Computed values

When silver incorporated on the molybdenum sublattice in rhombohedral MoS₂ is calculated with HSE06 hybrid DFT, the distance between Ag and its nearest neighbor S in the 0 charge state is 2.49 Å, the displacement of Ag from the lattice site in charge state 0 is 0.21 Å, the distance between Ag and its nearest neighbor S in the -1 charge state is 2.46 Å, the displacement of Ag from the lattice site in charge state -1 is 0.27 Å, the distance between Ag and its nearest neighbor S in the -2 charge state is 2.54 Å and the displacement of Ag from the lattice site in charge state -2 is 0.32 Å.
We ran HSE06 hybrid DFT on silver incorporated on the hafnium sublattice in 1T-HfS₂ (#164) and found that its distance between Ag and its nearest neighbor S in the -3 charge state is 2.72 Å and its displacement of Ag from the lattice site in charge state -3 is 0.03 Å.